DFT results

half-Heusler MgNiSb / r²SCAN, with a core hole / mean Ni 2p3/2 core-level binding energy from core-hole calculations 852.28 eV / largest Ni 2p3/2 core-level shift between any two sites 0.00 eV